- Cd2MgZn3O6 in Cm, #8: r2SCAN meta-GGA hole effective mass m_h* harmonically averaged over directions 0.582 m0
- Li2AgI3 in Cmc2_1, #36: optB88-vdW hole effective mass m_h* harmonically averaged over directions 0.992 m0, isotropic shear modulus μ (Hill approximation) 3.58 GPa, VRH-averaged elastic modulus E 10.09 GPa, highest zone-center phonon frequency of the computed cell 318.9 cm^-1, mixing energy relative to AgI and LiI in the P63mc structure 0.622 meV atom⁻¹, Poisson's ratio from the Hill-averaged bulk and shear moduli 0.408
- SnZnSeTe in P63mc: r2SCAN+rVV10 hole effective mass m_h* harmonically averaged over directions 0.250 m0
- Sn2Ge3SeTe4 in R3m: r2SCAN meta-GGA hole effective mass m_h* harmonically averaged over directions 0.524 m0
- ordered Si0.5Ge0.5S2 in P2_1, #4: r2SCAN meta-GGA hole effective mass m_h* harmonically averaged over directions 1.553 m0
- Na6OTe2 in P-3m1, #164: MS0 (remark: doubtful) hole effective mass m_h* harmonically averaged over directions 1.080 m0
- K2NaLiAg4I8 in P222: r2SCAN meta-GGA hole effective mass m_h* harmonically averaged over directions 0.591 m0, median photon energy of the optical transitions 6.636 eV
- LuS2 in C2/m: r2SCAN meta-GGA hole effective mass m_h* harmonically averaged over directions 0.831 m0, isotropic shear modulus μ (Hill approximation) 37.83 GPa, VRH-averaged elastic modulus E 98.13 GPa, Poisson's ratio from the Hill-averaged bulk and shear moduli 0.297, v_L (polycrystal) 4.624 km/s, transverse wave speed c_T in a polycrystalline solid 2.485 km/s
- Bi3SbS6 in Cmc2_1, #36: r2SCAN+D3(BJ) hole effective mass m_h* harmonically averaged over directions 1.300 m0
- CaSb2F12 in C2, #5, two-dimensional (2D) nanosheet, 1 layer: rVV10 (remark: doubtful) hole effective mass m_h* harmonically averaged over directions 5.225 m0
- Cs2GeF2Br2Cl2 in Fmmm, #69: r2SCAN meta-GGA (remark: doubtful) hole effective mass m_h* harmonically averaged over directions 1.364 m0
- Sc4Ga2AlBN8 in P1, #1: r2SCAN meta-GGA (remark: doubtful) hole effective mass m_h* harmonically averaged over directions 1.172 m0